- fluorine interstitial defect in amorphous In-Ga-Zn oxide of metal composition In:Ga:Zn = 2:1:3, site where it relaxes to a fluoride ion in the -1 charge state, d(F–Zn) = 2.09 Å, d(F–In) = 2.27, 2.37 Å, E_F = E_C, μ_F = ½E(F2): r2SCAN (remark: a learned potential made the glass; not checked against measurements; one site in one model) formation energy in charge state -1 -3.29 eV